Computed values

| Compound | Space group | Method | Result | lab value |
|---|---|---|---|---|
| Sc8Rh | P-62m | PBE | density ρ 3.72 g cm⁻³; E_compound − E_competing phases 22 meV per atom; cohesive energy per atom 4.51 eV/atom; electronic density of states at the Fermi level N(E_F) 1.24 per eV per atom | - |
| Na3NbO4 | P2/c | PBE | density ρ 3.74 g cm⁻³; E_compound − E_competing phases 9 meV per atom; cohesive energy per atom 5.05 eV/atom | Na3NbO4 (monoclinic, C2/m): density 3.84 g/cm³ |
| CsTiO(PO4) | P-3 | r2SCAN | density ρ 3.58 g cm⁻³; cohesive energy per atom 5.58 eV/atom | - |
| TaBr2Cl3 | Pmmn | rev-vdW-DF2 | density ρ 3.72 g cm⁻³; E_compound − E_competing phases 54 meV per atom | - |